When an O atom (neighbours Ga at 1.80 Å (which has 4 O), Zn at 1.86 Å (4 O), Zn at 1.94 Å (4 O); 2.52 Å from the defect) at an O vacancy (charge +2; the missing O was bonded to 1 In, 1 Ga and 1 Zn; nearest metals In at 1.7 Å, Zn at 2.1 Å, Zn at 3.0 Å, Ga at 3.1 Å and Ga at 3.4 Å) in amorphous InGaZnO4 (1 eV broadening, energy scale calibrated to ZnO's measured peak) is calculated with r²SCAN with half a core hole (remark: such values missed their lab check; a learned potential made the glass; includes a lasting rearrangement of the glass), the onset of the O K-edge absorption (where the cross-section reaches 0.25 Mb) is 532.55 eV, the centroid of the O K-edge absorption (over 528 to 548 eV) is 539.09 eV, the peak energy of the O K-edge absorption (1st of 2 peaks) is 536.7 eV and the peak energy of the O K-edge absorption (2nd of 2 peaks) is 542.6 eV.